First-principles data

r2SCAN+rVV10 predicts that t-Hf$_{0.5}$Zr$_{0.5}$O$_{2}$:Gd (P42/nmc) with 6.25% Gd on the cation sublattice and 1.56% charge-compensating V_O on the O sublattice (polar-phase (111) in-plane lattice, ε$_{∥}$ = -3%, this phase in its lowest-energy epitaxial orientation, single quasirandom Hf$_{15}$Zr$_{15}$Gd$_{2}$O$_{63}$ supercell) (remark: not checked against measurements; the tetragonal cell is distorted, and is tetragonal only on average; 4f levels left out) has a theoretical energy band gap (counting any defect levels) of 4.57 eV.
r2SCAN+rVV10 predicts that an antiparallel bilayer of HfSe2 in AbC AcB stacking (sites lettered from the bottom, anions in capitals) (remark: not checked against measurements) has a theoretical energy band gap of 0.87 eV.
r2SCAN+rVV10 predicts that rutile-phase TiO$_{2}$ containing 1 Lu in place of Ti and 1 F in place of O per 8 formula units (stress-free orthorhombic cell (Imm2), most stable ordering examined) (remark: not checked against measurements; 4f levels left out) has a theoretical energy band gap of 2.46 eV.
r2SCAN meta-GGA gives tetragonal (P42/nmc) ZrO2 with Sr on 6.25% of the cation sites and compensating vacancies on 3.12% of the O sites (clamped to the polar phase's (001) plane at -2% biaxial strain, in its own lowest orientation, one quasi-random Zr30Sr2O62 cell) (remark: not checked against measurements) a theoretical energy band gap (counting any defect levels) of 4.53 eV.
HSE06 on r2SCAN+rVV10 geometries predicts that HfO$_{2}$, orthorhombic Pbca, antipolar, V_O site fraction 4.69%, uncompensated (Hf$_{32}$O$_{61}$ supercell, zero stress) (remark: not checked against measurements) has a theoretical energy band gap (counting any defect levels) of 1.90 eV.
HSE06 on r2SCAN+rVV10 geometries gives Pca2₁ HfO$_{2}$ with 12.5% Lu on cation sites, compensated by vacancies on 3.12% of O sites (zero external stress, single Hf$_{28}$Lu$_{4}$O$_{62}$ SQS cell, lowest-lying free (unconstrained) switching path found, 32-f.u. cell) a theoretical energy band gap (at the transition state) of 5.66 eV.
HSE06 hybrid DFT gives w-Al$_{0.67}$Sc$_{0.33}$N with 4.17% of the anion sites occupied by C and 4.17% by O (σ = 0, single SQS configuration, Al$_{32}$Sc$_{16}$C$_{2}$N$_{44}$O$_{2}$) (remark: this method missed its lab check) a theoretical energy band gap (counting any defect levels) of 3.69 eV.
HSE06 on r2SCAN+rVV10 geometries gives Pca2₁ ZrO$_{2}$ with 3.12% Mg on cation sites, compensated by vacancies on 1.56% of O sites (polar-phase (001) in-plane lattice, ε$_{∥}$ = +3%, this phase in its lowest-energy epitaxial orientation, single quasirandom Zr$_{31}$MgO$_{63}$ supercell) (remark: not checked against measurements) a theoretical energy band gap (counting any defect levels) of 5.20 eV.
r2SCAN+rVV10 gives monoclinic (P21/c) ZrO2 with La on 6.25% of the cation sites and compensating vacancies on 1.56% of the O sites (clamped to the polar phase's (001) plane at +2% biaxial strain, in its own lowest orientation, one quasi-random Zr30La2O63 cell) (remark: not checked against measurements) a theoretical energy band gap (counting any defect levels) of 3.94 eV.
r2SCAN meta-GGA predicts that antipolar orthorhombic (Pbca) ZrO2 with La on 6.25% of the cation sites, Ti on 3.12% of the cation sites and compensating vacancies on 1.56% of the O sites (stress-free, one quasi-random Zr29La2TiO63 cell) (remark: not checked against measurements) has a theoretical energy band gap (counting any defect levels) of 3.49 eV.
HSE06 on r2SCAN+rVV10 geometries predicts that a (001) superlattice of rutile TiO2 and SiO2 (3 and 1 cation planes in turn, stress-free, space group Amm2) (remark: not checked against measurements) has a theoretical energy band gap of 3.26 eV.
DD-PBE0 on r2SCAN+rVV10 geometries predicts that anatase TiO$_{2}$:Bi,H (1 Bi replacing Ti, 1 interstitial H, 8-formula-unit cell) (most stable configuration found, fully relaxed cell, P1 symmetry) (remark: not checked against measurements) has a theoretical energy band gap of 2.96 eV.
HSE06 on r2SCAN+rVV10 geometries gives a bilayer of H-WSTe (Te-W-S from the bottom) on MoSe2 in AbA BcB stacking (stacking order: bottom → top, anions: uppercase, in-plane lattices: strained to match) (remark: not checked against measurements) a theoretical energy band gap of 0.81 eV.
r2SCAN+rVV10 gives the tetragonal P42/nmc phase of Hf$_{0.5}$Zr$_{0.5}$O$_{2}$ with Al on 6.25% of the cation sublattice, 1.56% of O sites vacant for charge compensation and a further 1.56% vacant without compensation (σ = 0, single SQS configuration, Hf$_{15}$Zr$_{15}$Al$_{2}$O$_{62}$) (remark: not checked against measurements) a theoretical energy band gap (counting any defect levels) of 1.53 eV.
HSE06 on r2SCAN+rVV10 geometries predicts that Pca2₁ ZrO$_{2}$ with 18.8% Al on cation sites, compensated by vacancies on 4.69% of O sites (σ = 0, single SQS configuration, Zr$_{26}$Al$_{6}$O$_{61}$) (remark: not checked against measurements; the polar phase is strongly distorted) has a theoretical energy band gap (counting any defect levels) of 5.15 eV.
HSE06 on r2SCAN+rVV10 geometries predicts that the antipolar Pbca phase of Hf$_{0.5}$Zr$_{0.5}$O$_{2}$ with 3.12% Ti substitution on the cation sublattice (σ = 0, single SQS configuration, Zr$_{16}$Hf$_{15}$TiO$_{64}$) (remark: not checked against measurements) has a theoretical energy band gap (counting any defect levels) of 4.76 eV.
HSE06 on r2SCAN+rVV10 geometries gives Pca2₁ ZrO$_{2}$ with 3.12% Ca on cation sites, compensated by vacancies on 1.56% of O sites ((001) film, +2% biaxial strain, one Zr$_{31}$CaO$_{63}$ SQS) (remark: not checked against measurements) a theoretical energy band gap (counting any defect levels) of 4.98 eV.
HSE06 hybrid DFT predicts that (La, Ta) co-doped monoclinic HfO$_{2}$ (P21/c) with 3.12% La and 3.12% Ta on the cation sites (σ = 0, single SQS configuration, Hf$_{30}$LaTaO$_{64}$) (remark: not checked against measurements) has a theoretical energy band gap (counting any defect levels) of 5.24 eV.
HSE06 on r2SCAN+rVV10 geometries gives t-Hf$_{0.5}$Zr$_{0.5}$O$_{2}$:Be (P42/nmc) with 3.12% Be on the cation sublattice and 1.56% charge-compensating V_O on the O sublattice (polar-phase (111) in-plane lattice, ε$_{∥}$ = 0%, this phase in its lowest-energy epitaxial orientation, single quasirandom Zr$_{16}$Hf$_{15}$BeO$_{63}$ supercell) (remark: not checked against measurements; the tetragonal cell is distorted, and is tetragonal only on average) a theoretical energy band gap (counting any defect levels) of 5.70 eV.
r2SCAN+rVV10 predicts that anatase-phase TiO$_{2}$ in which zirconium replaces 1 of the titanium atoms in 8 formula units (biaxially strained (001) film, ε = +2%, space group P2) (remark: not checked against measurements) has a theoretical energy band gap of 2.49 eV.
DFT-LDA gives Pbca-HfO$_{2}$ (antipolar orthorhombic polymorph) (film constrained in plane to the (111) net of the polar phase, biaxially strained by +1%, in its own energetically favored orientation) (remark: not checked against measurements) a theoretical energy band gap of 4.20 eV.
DFT (PBEsol) gives monoclinic P21/c HfO$_{2}$ with 3.12% cation-site Sr doping and 1.56% of O sites vacant for charge compensation (σ = 0, single SQS configuration, Hf$_{31}$SrO$_{63}$) (remark: not checked against measurements) a theoretical energy band gap (counting any defect levels) of 3.81 eV.
HSE06 hybrid DFT gives the tetragonal P42/nmc phase of ZrO$_{2}$ with 12.5% Si on cation sites, the dopants filling neighbouring cation planes one after another, planes normal to the polar phase's b axis (Zr$_{28}$Si$_{4}$O$_{64}$ supercell, zero stress) (remark: not checked against measurements) a theoretical energy band gap (counting any defect levels) of 5.57 eV.
r2SCAN meta-GGA gives wurtzite GaN with Ca on 16.7% of the cation sites and Hf on 16.7% of the cation sites ((0001) film at 0% biaxial strain, one quasi-random Ga32Ca8Hf8N48 cell) (remark: the same calculation in HSE06 missed its lab check) a theoretical energy band gap (counting any defect levels) of 1.67 eV.
TASK on r2SCAN+rVV10 geometries gives the ferroelectric o-phase (Pca21) of bulk Hf$_{0.5}$Zr$_{0.5}$O$_{2}$ (ordered alloy, stress-free) (remark: not checked against measurements) a theoretical energy band gap of 5.33 eV.
HSE06 on r2SCAN+rVV10 geometries gives germanium-doped Hf$_{0.5}$Zr$_{0.5}$O$_{2}$, monoclinic P21/c polymorph, 6.25% cation-site doping (polar-phase (111) in-plane lattice, ε$_{∥}$ = +2%, this phase in its lowest-energy epitaxial orientation, single quasirandom Hf$_{15}$Zr$_{15}$Ge$_{2}$O$_{64}$ supercell) (remark: not checked against measurements) a theoretical energy band gap (counting any defect levels) of 5.25 eV.
r2SCAN+rVV10 predicts that P21/c ZrO$_{2}$ co-doped with 3.12% La and 3.12% Gd on the cation sublattice, charge-compensated by vacancies on 1.56% of O sites (σ = 0, single SQS configuration, Zr$_{30}$LaGdO$_{63}$) (remark: not checked against measurements; 4f levels left out) has a theoretical energy band gap (counting any defect levels) of 3.89 eV.
rev-vdW-DF2 with spin-orbit coupling predicts that monolayer MoS2 on a polar monolayer of α-In2Se3-type Ga2S3 (2×2 on √3×√3 cells, rotated by 30°, the polar layer strained to fit, the polar layer's dipole away from MoS2, which lies on its sixfold side) (remark: not checked against measurements) has a theoretical energy band gap of 0.69 eV.
HSE06 on r2SCAN+rVV10 geometries predicts that Al-doped antipolar orthorhombic Pbca Hf$_{0.5}$Zr$_{0.5}$O$_{2}$ with 6.25% Al on the cation sites and 1.56% charge-compensating O vacancies on the O sites (σ = 0, single SQS configuration, Hf$_{15}$Zr$_{15}$Al$_{2}$O$_{63}$) (remark: not checked against measurements) has a theoretical energy band gap (counting any defect levels) of 5.33 eV.
HSE06 on r2SCAN+rVV10 geometries predicts that tetragonal (P42/nmc) HfO2 with Gd on 12.5% of the cation sites and compensating vacancies on 3.12% of the O sites (clamped to the polar phase's (001) plane at 0% biaxial strain, in its own lowest orientation, one quasi-random Hf28Gd4O62 cell) (remark: not checked against measurements; the tetragonal cell is distorted, and is tetragonal only on average; 4f levels left out) has a theoretical energy band gap (counting any defect levels) of 5.94 eV.
DFT (PBEsol) gives oxygen-deficient m-HfO$_{2}$, S.G. P21/c, 3.12% of the oxygen sublattice vacant without charge compensation (Hf$_{32}$O$_{62}$ supercell, zero stress) (remark: not checked against measurements) a theoretical energy band gap (counting any defect levels) of 0.98 eV.
DFT (PBEsol) predicts that polar orthorhombic (Pca21) Hf0.5Zr0.5O2 with Ge on 6.25% of the cation sites (stress-free, one quasi-random Hf15Zr15Ge2O64 cell) (remark: not checked against measurements) has a theoretical energy band gap (counting any defect levels) of 3.73 eV.